Computed values

amorphous InZnO_x (In/Zn = 2/1), O atom (bonded to 2 In and 2 Zn; 2.71 Å from the defect) at an O vacancy holding two H (charge 0; as two H on metals; the missing O was bonded to 3 In and 1 Zn; nearest metals In at 2.0 Å, In at 2.1 Å, In at 2.4 Å, Zn at 2.7 Å and In at 3.3 Å) / HSE06 on r²SCAN geometries (remark: such values missed their lab check; a learned potential made the glass) / quadrupole coupling C_Q of ¹⁷O: -2.26 MHz